## GaEt3 adsorbed on dried amorphous SiO2, with strained, exposed Si and 1.4 free OH per nm², non-dissociative adsorption, θ = 0.69 nm⁻²
r2SCAN+rVV10 results
remark: one small patch, and a learned potential made the glass; the surface is metastable, as it has a lower form; at best metastable, as a reacted form is lower in r2SCAN+rVV10
shortest bond from adsorbate Ga to surface O: 2.49 Å
maximum change in Ga–C bond length upon adsorption: 0.018 Å

## GaEt3 adsorbed on hydroxylated monoclinic ZrO2(-111), with 4.5 bridging OH per nm², non-dissociative adsorption, θ = 0.75 nm⁻²
r2SCAN+rVV10 results
remark: a bond of the surface opens
shortest bond from adsorbate Ga to surface O: 2.02 Å
maximum change in Ga–C bond length upon adsorption: 0.057 Å

## GaMe3 adsorbed on hydroxylated monoclinic HfO2(001), with 7.6 bridging OH per nm², non-dissociative adsorption, θ = 0.95 nm⁻²
r2SCAN+rVV10 results
shortest bond from adsorbate Ga to surface O: 2.06 Å
maximum change in Ga–C bond length upon adsorption: 0.047 Å